DFT results

Formula, Space group, Functional, Density of states within about 0.4 eV of the Fermi level [states/eV per atom]
Ca2In8Sn, Cmmm, optPBE-vdW, 0.508